Calculated properties

OsNpSi in Pnma / r2SCAN meta-GGA / calculated density: 14.13 g cm⁻³ / E_hull (compound itself excluded from the hull): -48 meV atom⁻¹ / cohesion energy: 6.35 eV/atom / density of states at the Fermi level: 0.64 per eV per atom
Ca2NiIrO6 in P21/c / r²SCAN+U / calculated density: 6.25 g cm⁻³ / E_hull (compound itself excluded from the hull): -26 meV atom⁻¹